First-principles data

LiSbF6 [R-3, No. 148]
functional: r2SCAN
average electron effective mass: 1.00 mₑ

V6FePt [Pm-3, No. 200]
functional: r2SCAN
N(EF) with SOC: 0.66 per eV per atom
cohesive energy including spin-orbit coupling: 5.00 eV per atom